r²SCAN gives KBaAs (space group F-43m) a ρ of 3.51 g/cm³, an energy above the convex hull of competing phases of 19 meV atom⁻¹ and an atomisation energy per atom of 2.89 eV atom⁻¹.
PBEsol gives L21 GaCrFe₂ a ρ of 8.78 g/cm³, an energy above the convex hull of competing phases of 35 meV atom⁻¹ and a total DOS at the Fermi energy of 0.94 per eV per atom.
r²SCAN predicts that CaZn3S4 (space group P-421m) has a ρ of 3.66 g/cm³, an energy above the convex hull of competing phases of 79 meV atom⁻¹ and an atomisation energy per atom of 3.56 eV atom⁻¹.
r²SCAN gives WC-type NbN a ρ of 8.17 g/cm³, an energy above the convex hull of competing phases of 6 meV atom⁻¹, an atomisation energy per atom of 6.94 eV atom⁻¹ and a total DOS at the Fermi energy of 0.08 per eV per atom. In the lab, NbN (NaCl type, Fm-3m) shows a density of 8.4 g/cm³ and a cohesive energy of 7.49 eV per atom.